Within DFT-PBEsol, Ba3SiSe2S2O (Cm) is found to have an E_form of -1.90 eV per atom.

BaAlSiF (P4/nmm) was studied in DFT-r2SCAN, where its E_form equals -1.82 eV per atom.

Within DFT-r2SCAN, Ba5P4 (Cmce) is found to have an E_form of -1.27 eV per atom.

Ta2CoRu5 (I4/mmm) was studied in DFT (LDA), where its E_form equals -0.17 eV per atom.

W6PtAg (Pm-3) was studied in DFT-r2SCAN, where its E_form equals 0.31 eV per atom.

Within DFT-HSE06, Rb3In2I5 (C2/m) is found to have an E_form of -1.25 eV per atom.

Within DFT-r2SCAN, BiInSe2 (R-3m) is found to have an E_form of -0.43 eV per atom.

ScHf2B6 (P6/mmm) was studied in r2SCAN+rVV10 (remark: doubtful: it includes the strain energy of another functional's geometry), where its E_form equals -1.06 eV per atom.

Cu2HgBr2ClI (P1) was studied in DFT-PBEsol, where its E_form equals -0.46 eV per atom.

In4AlN5 (R3m) was studied in r2SCAN+rVV10+SOC, where its E_form equals -0.37 eV per atom.

Ca5Te3SSe (Cm) was studied in optB88-vdW (remark: doubtful: it includes the strain energy of another functional's geometry), where its E_form equals -1.96 eV per atom.

BaTiF6 (Cmme) was studied in DFT-HSE06, where its E_form equals -3.71 eV per atom.

ZnHgSTe (Pmm2) was studied in PBEsol+D3(BJ) (remark: doubtful: it includes the strain energy of another functional's geometry), where its E_form equals -0.35 eV per atom.

SbInSe3 (P2_1/m) was studied in DFT (LDA), where its E_form equals -0.37 eV per atom.

Ba3Sr3Se2Te4 (C2) was studied in DFT (LDA) (remark: doubtful: it includes the strain energy of another functional's geometry), where its E_form equals -1.84 eV per atom.

Within DFT-HSE06, PtAgIn6 (P-6m2) is found to have an E_form of -0.02 eV per atom.

Within DFT-PBEsol, ZnCdGeSe4 (I-4) is found to have an E_form of -0.45 eV per atom.

MgIrGa (I4mm) was studied in DFT-r2SCAN, where its E_form equals -0.47 eV per atom.

LaCu2GeSi (I4mm) was studied in DFT-r2SCAN, where its E_form equals -0.61 eV per atom.

Hf2NbCN (R3m) was studied in SCAN+rVV10 (remark: doubtful: it includes the strain energy of another functional's geometry), where its E_form equals -1.18 eV per atom.

Zn5S3SeTe (R3m) was studied in DFT-HSE06 (remark: doubtful: it includes the strain energy of another functional's geometry), where its E_form equals -0.81 eV per atom.

Within LAK, TiPtAu2 (Cmcm) (remark: doubtful: it includes the strain energy of another functional's geometry) is found to have an E_form of -0.34 eV per atom.

V2CP MAX phase was studied in DFT (LDA), where its E_form equals -0.80 eV per atom.

TiCu2 (Cmcm) was studied in DFT-r2SCAN, where its E_form equals -0.12 eV per atom.

Hf2Al (P63/mmc) was studied in rev-vdW-DF2, where its E_form equals -0.33 eV per atom.

In4Au4BiSb3 (P-43m) was studied in MACE-MPA-0 (machine-learned potential), where its E_form equals -0.11 eV per atom.

Within DFT-r2SCAN, Mg3Rh3Ge (R-3m) is found to have an E_form of -0.57 eV per atom.

Sc3Cu2Zn (P4/mmm) was studied in AM05 (remark: doubtful: it includes the strain energy of another functional's geometry), where its E_form equals -0.28 eV per atom.

Within WC, CaCu2O3 (Pmmn) (remark: doubtful: it includes the strain energy of another functional's geometry) is found to have an E_form of -1.38 eV per atom.

AgCuMgSiSe4 (I-4) was studied in SCAN+rVV10, where its E_form equals -0.57 eV per atom.

LuAlO3 (lutetium orthoaluminate) (R-3c) was studied in DFT-PBEsol, where its E_form equals -3.33 eV per atom.

Within PET-OMat-S (machine-learned potential), Pd2Au (I4/mmm) is found to have an E_form of -0.06 eV per atom.